DFT results

At the PBEsol+D3(BJ) level, SnS2 in I4/m, #87 (remark: doubtful: the gap is so narrow that the bands may be crossed or inverted) shows a calculated energy band gap of 0.0 eV. Measurements on SnS2 (hexagonal, P-3m1) find a band gap of 2.22 eV (300 K).
According to PBE, WMo in Cmmm, #65 (+0.5% uniaxial strain parallel to [001]) has a calculated energy band gap of 0.0 eV.